First-principles data

* Ge(111) surface with every top-layer Ge atom singly H-terminated, reaction Ge-H* + Si2Cl6 → Ge-Si(SiCl3)Cl2* + HCl (ligand exchange on a hydrogen-ended surface; SiCl3 = trichlorosilyl), surface cell area 1.25 nm²: r2SCAN+rVV10 length of the new Si-Ge bond in the product 2.41 Å